Computed values

At the r2SCAN+rVV10 level, Li2B2O4(OH)4 in P21/c shows a bulk modulus of 43 GPa.

At the r2SCAN+rVV10 level, LaNb2Os2 in I4/mmm shows a bulk modulus of 171 GPa.

According to DFT (r2SCAN), Hf2CoIn in Fm-3m has a bulk modulus of 131 GPa.

According to DFT (r2SCAN), V2CAs in P63/mmc has a bulk modulus of 216 GPa.

According to DFT (r2SCAN), orthorhombic MnFeB2 in Pmc21, No. 26 has a bulk modulus of 192 GPa.

According to DFT (r2SCAN), CuMnGaS3 in Cm has a bulk modulus of 75 GPa.

At the r2SCAN+U level, GeVO4 in I41md shows a bulk modulus of 259 GPa.

According to DFT (r2SCAN), rhombohedral Ba2PCl in R-3m, No. 166 has a bulk modulus of 30 GPa.

According to r2SCAN+rVV10, Rh4Si3As in Pm has a bulk modulus of 205 GPa.

At the r2SCAN+rVV10 level, cubic In4SbAs3 in P-43m, No. 215 shows a bulk modulus of 56 GPa.

At the DFT (r2SCAN) level, triclinic Sr3Sb2O6 in P-1, No. 2 shows a bulk modulus of 45 GPa.

According to DFT (r2SCAN), orthorhombic Mn5Co6Ge in Immm, No. 71 has a bulk modulus of 207 GPa.

At the DFT (r2SCAN) level, cubic V3Ga2N in P4132, No. 213 shows a bulk modulus of 215 GPa.

According to r2SCAN+U, β-manganese pyrovanadate in C2/m, No. 12 has a bulk modulus of 100 GPa.

At the r2SCAN+rVV10 level, hexagonal Ca3(BO3)As in P63/mmc, No. 194 shows a bulk modulus of 72 GPa.

According to r2SCAN+D4, zinc-blende GaBi in F-43m has a bulk modulus of 44 GPa.

At the r2SCAN+U level, monoclinic potassium trimolybdate in C2/c, No. 15 shows a bulk modulus of 25 GPa.

According to DFT (r2SCAN), tetragonal Lu2Ru in I4/mcm, No. 140 has a bulk modulus of 90 GPa.

According to r2SCAN+rVV10, cubic Li2AcIn in Fm-3m, No. 225 has a bulk modulus of 38 GPa.

According to DFT (r2SCAN), antiperovskite Sr3SbN has a bulk modulus of 50 GPa.

According to r2SCAN+U, rhombohedral ScTiO3 in R-3, No. 148 has a bulk modulus of 195 GPa.

At the r2SCAN+rVV10 level, platinum cobaltate delafossite shows a bulk modulus of 273 GPa.

According to r2SCAN+rVV10, SrIn2O4 in Fd-3m has a bulk modulus of 132 GPa.

According to DFT (r2SCAN), hexagonal ScMn6AlGe5 in P-6m2, No. 187 has a bulk modulus of 101 GPa.

According to DFT (r2SCAN), tetragonal MnFe3Al4 in P4/mmm, No. 123 has a bulk modulus of 130 GPa.

According to DFT (r2SCAN), monoclinic Cd2Ge2As3P in C2, No. 5 has a bulk modulus of 64 GPa.

According to DFT (r2SCAN), orthorhombic TiNiAs in Pnma, No. 62 has a bulk modulus of 177 GPa.

At the r2SCAN+rVV10 level, tetragonal Ag2BeSnTe4 in I-42m, No. 121 shows a bulk modulus of 48 GPa.

At the DFT (r2SCAN) level, monoclinic HfNb2C2 in C2/c, No. 15 shows a bulk modulus of 217 GPa.

At the r2SCAN+U level, triclinic BaVF6 in P-1, No. 2 shows a bulk modulus of 41 GPa.

According to DFT (r2SCAN), rhombohedral Sc2Fe3Ir in R-3m, No. 166 has a bulk modulus of 144 GPa.

According to r2SCAN+rVV10, Rb2Mg2S3 in C2/m has a bulk modulus of 31 GPa.